formula & system & method & remark & mean internuclear distance r of the bonds taking part in the stretch [Å] \\
\hline
SiO2(101) (α-cristobalite, 4.9 single silanols/nm²) & band of the O-H stretch of hydrogen-bonded OH bonded to Si (one mode per cell) at the reacting site after the step Hf-O-H* + TiCl4 → Hf-O-TiCl3* + HCl (earlier: HfCl4 binds at O-H and loses Cl as HCl, then H2O replaces the grafted group's Cl with OH, releasing HCl (three times)), cell area 1.6 nm² & PBEsol & the product may have lower forms & 0.992 \\
bare (110)-oriented Mo & band of the C-H stretch of CH3 bonded to Mo and Si (the lower in wavenumber of 2 such; 2 modes per cell) at the reacting site after the step SiMe3(NMe2) → SiMe3* + NMe2*, cell area 1.1 nm² & PBEsol & the product may have lower forms & 1.151 \\
bare Cu(100) & band of the antisymmetric C-H stretch of CH3 bonded to Si (6 modes per cell) at the reacting site after the step SiMe3(NMe2) → SiMe3* + NMe2*, 1.0 nm² cell & PBEsol & the product may have lower forms & 1.105 \\
Ru(0001) surface with a (2×2) overlayer of O in hcp hollows at 0.25 ML coverage & band of the symmetric C-H stretch of CH3 bonded to N (6 modes per cell) at the reacting site after the step Ti(NMe2)4 → Ti(NMe2)3* + NMe2*, cell area 1.0 nm² & rev-vdW-DF2 & the product may have lower forms & 1.110 \\
otherwise H-saturated Si(110) surface & band of the Si-H stretch of SiH bonded to three Si (2 modes per cell) at the reacting site before the step Br* + H* → HBr(g) (at two bonded surface atoms (Ge-Br and Ge-H)), cell area 1.3 nm² & PBEsol & - & 1.505 \\
hydroxylated α-Al2O3(1-102) slab bearing 4.1 terminal and 4.1 bridged OH per square nanometer of surface & band of the O-H stretch of hydrogen-bonded OH bonded to three Al (the 3rd highest in wavenumber of 3 such; one mode per cell) at the reacting site after the step O-H* + SiMe3(NMe2) → O-SiMe3* + HNMe2, cell area 1.2 nm² & rev-vdW-DF2 & the product may have lower forms & 1.032 \\
hydroxylated (-111) face of monoclinic-phase HfO2 with singly coordinated OH at 2.3 nm⁻² and bridging OH at 2.3 nm⁻² & band of the C-H stretch of CH3 bonded to Al and Hf (the lower in wavenumber of 2 such; one mode per cell) at the reacting site after the step O-H* + AlMe3 → O-AlMe2* + CH4, cell area 1.3 nm² & PBEsol & the product may have lower forms & 1.114 \\
bare (111)-oriented Ir & band of the C-H stretch of CH2 bonded to C and Ir (mixed with the antisymmetric C-H stretch of CH3 bonded to C; the higher in wavenumber of 2 such; one mode per cell) at the reacting site after the step ZnEt* → Zn* + Et* (earlier: ZnEt2 dissociates at its bond to Et), cell area 1.0 nm² & r²SCAN+rVV10 & the product may have lower forms & 1.096 \\
β-Si3N4(0001) with surface densities of 6.0 nm⁻² for NH2 and 6.0 nm⁻² for NH & band of the antisymmetric N-H stretch of weakly hydrogen-bonded NH2 bonded to Hf and Si (the lower in wavenumber of 2 such; one mode per cell) at the reacting site after the step N-H* + N-Hf(NH2)3* → (N)2Hf(NH2)2* + NH3 (earlier: HfCl4 binds at N-H and loses Cl as HCl, then NH3 replaces the grafted group's Cl with NH2, releasing HCl (three times)), cell area 1.5 nm² & rev-vdW-DF2 & the product may have lower forms & 1.029 \\
bare Al(111) & band of the antisymmetric N-C stretch of CH3 bonded to N (one mode per cell) at the reacting site after the step SiMe3(NMe2) → SiMe3* + NMe2*, 1.1 nm² cell & rev-vdW-DF2 & the product may have lower forms & 1.452 \\
amorphous InGaZnO4 with 6.9 OH per nm² & band of the Ga-O stretch of OH bonded to Ga and In (one mode per cell) at the reacting site after the step O-SiH2(NHtBu)* + H2O → O-SiH2(OH)* + tBuNH2 (earlier: SiH2(NHtBu)2 binds at O-H and loses NHtBu as tBuNH2), 1.2 nm² cell & PBEsol & one small patch, and a learned potential made the glass; the product may have lower forms & 1.893 \\
bare GaAs(110) & band of the symmetric N-C stretch of CH3 bonded to N (one mode per cell) at the reacting site after the step SiMe3(NMe2) → SiMe3* + NMe2*, 1.4 nm² cell & PBEsol & the product may have lower forms & 1.439 \\
bare (110)-oriented W & band of the antisymmetric W-C stretch of C bonded to O and three W (one mode per cell) at the reacting site after the step Ru(dmbd)(CO)3 → Ru(dmbd)(CO)2* + CO* (dmbd = 2,3-dimethylbutadiene), cell area 1.1 nm² & PBEsol & the product may have lower forms & 2.071 \\
4H-SiC(0001) surface with each topmost Si atom terminated by one OH group & band of the Si-O stretch of OH bonded to Si (mixed with the bend of OH bonded to Si; motion of the slab's own bonds; 9 modes per cell) at the reacting site after the step O-H* + HfCl4 → O-HfCl3* + HCl, cell area 1.0 nm² & rev-vdW-DF2 & an idealized termination; the product may have lower forms & 1.660 \\
(-111)-oriented monoclinic ZrO2 with a bare surface & band of the Hf-Cl stretch of Cl bonded to Hf (one mode per cell) at the reacting site after the step HfCl4 → HfCl3* + Cl*, cell area 1.3 nm² & rev-vdW-DF2 & the product may have lower forms & 2.326 \\
hydroxylated hexagonal La2O3(0001), with 10.0 OH per nm² & band of the O-H stretch of OH bonded to two La (one mode per cell) at the reacting site after the step O-H* + HfCl4 → O-HfCl3* + HCl, 1.2 nm² cell & rev-vdW-DF2 & one of several forms of this termination; the product may have lower forms & 0.971 \\
H-terminated Si0.5Ge0.5(100)-(2×1) (one H per dimer atom) & band of the C-H stretch of CH2 bonded to C and N (the higher in wavenumber of 2 such; 2 modes per cell) at the reacting site after the step Si-H* + Hf(NEtMe)4 → Si-Hf(NEtMe)3* + HNEtMe, cell area 1.2 nm² & rev-vdW-DF2 & one random arrangement of the alloy; the product may have lower forms & 1.105 \\